Computed values

According to HSE06-D3(BJ)//r2SCAN+rVV10 with a ωB97M-V cluster correction, the etch step H2O2(g) → H2O (near the surface, with no covalent bond to it) + O (on the site's own Si and its neighbour Si), with the surface's Si-Si parted (the first reaction of H2O2 near the Si-Si back bond of (*Si)(*SiH)2Si(OH)) on Si(110), with one H on each top Si atom (1.25 nm² cell) (remark: r2SCAN+rVV10 missed its lab check on barriers; another bond may react more easily) has an activation barrier (from the adsorbed state) of 1.31 eV, a transition-state energy (relative to the separated reactants) of 0.97 eV and a reverse barrier of 6.39 eV.

According to rev-vdW-DF2, an adsorbed sulfur atom on freestanding single-layer WS₂ (2H phase) under a biaxial tensile strain of 2% has a most stable charge with Fermi level in mid gap of 0.00 e.

At the r2SCAN ΔSCF on HSE06+D3(BJ) geometries level, the mean line of the regular Mo atoms inside the monolayer MoS2 in a stack of amorphous Al2O3 on monolayer MoS2 (remark: one small model of the interface) shows a core-level Mo 3d5/2 binding energy (from the valence band maximum of monolayer MoS2, calibrated to one measured line) of 228.50 eV.

According to CCSD(T)//ωB97X-D3(BJ), electron-attachment-induced NH₂ loss from gas-phase ZrCl₂(NH₂) giving ZrCl₂⁻ (remark: not checked against measurements) has a thermochemical threshold energy at 0 K of 3.02 eV.